DFT results

PBE gives Ru2P (Pnma, no. 62) a heat of formation of -0.41 eV atom⁻¹.